DFT results

α-quartz SiO2 (P3221), Pt on Si's site, charge 0, spin 1, about C2 symmetry, nucleus: O with 2 Si at 1.61 to 1.62 Å, 4.22 Å from the atom with the most spin, mean of 2 alike
functional: PBEsol on HSE06 geometries
isotropic ¹⁷O hyperfine coupling a: -0.23 MHz
axial ¹⁷O hyperfine coupling b (A∥ = a + 2b): -1.94 MHz
quadrupole coupling eQVzz/h of ¹⁷O: -4.52 MHz
net spin on the atom (in its Voronoi cell): 0.022 electrons